{"compound": "beta-Ga2O3", "system": "Be–Si complex (Be_Ga–Si_Ga), in its lowest form at each charge", "method": "DD-r²SCAN", "remark": "the supercell may bias an open shell's anisotropy; not checked against measurements", "biaxial strain coefficient of the formation energy ((001) plane, tensile strain positive) in charge state +1, Fermi energy at the valence-band maximum [meV/%]": 214, "first derivative of the defect formation energy with respect to tensile strain, [100] uniaxial stress, q = +1, Fermi level pinned at the top of the valence band [meV/%]": 41}
{"compound": "polar orthorhombic HfO2", "space_group": "Pca2_1", "system": "La–Ta complex (La_Hf–Ta_Hf), in its lowest form at each charge", "method": "r2SCAN", "remark": "the supercell may bias an open shell's anisotropy; not checked against measurements", "biaxial strain coefficient of the formation energy ((001) plane, tensile strain positive) in charge state -3, Fermi energy at the valence-band maximum [meV/%]": -211, "first derivative of the defect formation energy with respect to tensile strain, [100] uniaxial stress, q = -3, Fermi level pinned at the top of the valence band [meV/%]": -30}
{"compound": "sapphire (Al2O3)", "system": "Mg–Y complex (Mg_Al–Y_Al), in its lowest form at each charge", "method": "DD-r²SCAN", "remark": "the supercell may bias an open shell's anisotropy; not checked against measurements", "slope of the defect formation energy versus biaxial strain in the (001) plane (tensile positive) for charge state 0 [meV/%]": -562, "dE_f/dε for uniaxial stress ∥ [100] (ε > 0 in tension, q = 0, min. over orientations) [meV/%]": -231, "strain derivative of the defect formation energy for uniaxial stress along [100] (tensile strain positive), charge state 0, maximum over defect orientations [meV/%]": -170}
{"compound": "rhombohedral perovskite LaAlO3", "system": "Mg–vacancy complex (Mg_Al–V_O), in its lowest form at each charge", "method": "HSE06", "remark": "rough, as the host's stress is far from linear; the supercell may bias an open shell's anisotropy; not checked against measurements", "slope of the defect formation energy versus biaxial strain in the (001) plane (tensile positive) for charge state 0 [meV/%]": -98, "dE_f/dε for uniaxial stress ∥ [100] (ε > 0 in tension, q = 0, min. over orientations) [meV/%]": -58, "strain derivative of the defect formation energy for uniaxial stress along [100] (tensile strain positive), charge state 0, maximum over defect orientations [meV/%]": -1}
{"compound": "monoclinic ZrO2", "space_group": "P21/c", "system": "Sc on Zr's site next to a vacancy of O, in its lowest form at each charge", "method": "DD-r²SCAN", "remark": "the supercell may bias an open shell's anisotropy; not checked against measurements", "slope of the defect formation energy versus biaxial strain in the (001) plane (tensile positive) for charge state 0 [meV/%]": 29, "dE_f/dε (uniaxial stress ∥ [100], tensile ε > 0, q = 0) [meV/%]": -9}
{"compound": "α-quartz SiO2", "space_group": "P3_221", "system": "Hf–Cu complex (Hf_Si–Cu_i), in its lowest form at each charge", "method": "r2SCAN", "remark": "the supercell may bias an open shell's anisotropy; not checked against measurements", "biaxial strain coefficient of the formation energy ((001) plane, tensile strain positive) in charge state +2, Fermi energy at the valence-band maximum [meV/%]": -97, "dE_f/dε for uniaxial stress ∥ [100] (ε > 0 in tension, q = +2, E_F = E_VBM, min. over orientations) [meV/%]": -128, "max. dE_f/dε over orientations (uniaxial stress ∥ [100], tensile ε > 0, q = +2, E_F = E_VBM) [meV/%]": 30}